DFT-PBEsol gives a neutral Pt vacancy (V_Pt) (site 3 of 3) in Pt3Sr (#166) (36 atoms/cell) a density of states within about 0.4 eV of the Fermi energy of 0.586 states/eV per atom.
DFT-PBEsol gives the (100) surface of BaSrGe3 (Cmcm) (9.7 Å film) a surface energy γ of 0.9 J m-2.
mBEEF predicts that I substituting for Te (site 1 of 4) in TiMo3Te8 (Cm) (1 in 16) (remark: doubtful: it includes the strain energy of another functional's geometry) has a ΔE_sub of -0.3 eV.
DFT-HSE06 gives the (100) ZnLiNaO2 surface (#12) (10.5 Å thick film) a surface energy γ of 0.5 J m-2.
DFT-r2SCAN gives O substituting for N (site 1 of 2) in Al5N4As (Cm) (1 in 12) a density of states within about 0.4 eV of the Fermi energy of 0.062 states/eV per atom.
DFT-PBEsol gives RhIr3V6 (#38) a density of states within about 0.4 eV of the Fermi energy of 0.934 states/eV per atom and a V3Rh2–V3Ir2 mixing energy (I4/mmm endmembers as reference) of -3.068 meV/atom.
DFT (LDA) predicts that NiRhP (#129) has a density of states within about 0.4 eV of the Fermi energy of 0.217 states/eV per atom.
DFT-r2SCAN gives Ga3ZnPd2Ir4Fe2Ti4 (#42) a calculated E_gap of 0.0 eV.